Si(110) surface with each topmost Si atom bonded to one H atom, etch step (*Si)(*SiH)2SiCl + HCl(g) → (*Si)(*SiH)SiCl2 + *SiH2 (HCl breaking the Si-Si chain bond), in-plane cell area of 1.25 nm²; HSE06-D3(BJ)//r2SCAN+rVV10 with a CCSD(T) cluster correction (remark: not checked against measurements); initial-state adsorption energy E<sub>ad</sub> (negative for binding): -0.18 eV; product energy relative to the separated reactants: 0.89 eV